DFT results

| formula | system | functional | remark | Zn 2p XPS binding energy shift vs. the mean over Zn atoms in the defect-free film [eV] |
|---|---|---|---|---|
| amorphous In-Ga-Zn oxide (In:Ga:Zn = 1:2:1) | Zn atom (neighbours O at 1.95, 1.99, 2.13 and 2.28 Å; H at 1.69 Å; nearest metal Ga at 2.79 Å; 1.69 Å from the defect) at interstitial H (charge -1; as H on metal; nearest metals Zn at 1.7 Å, Ga at 1.9 Å, Zn at 2.4 Å, Ga at 2.5 Å and In at 3.4 Å) | HSE06 ΔSCF on r2SCAN geometries | not checked against measurements; a learned potential made the glass; usually not the lowest form at this charge; without the cell's charged background, about 0.2 eV higher per unit of positive charge | -0.06 |
| amorphous InGaZnO4 | Zn atom (neighbours O at 1.93, 1.96, 1.99 and 2.04 Å; nearest metal Ga at 2.97 Å; 2.04 Å from the defect) at an O vacancy (charge +2; the missing O was bonded to 1 In and 2 Zn; nearest metals Zn at 2.0 Å, In at 2.2 Å, Zn at 2.4 Å, Ga at 2.7 Å and Ga at 2.7 Å) | HSE06 ΔSCF on r2SCAN geometries | not checked against measurements; a learned potential made the glass; without the cell's charged background, about 0.2 eV higher per unit of positive charge | 0.00 |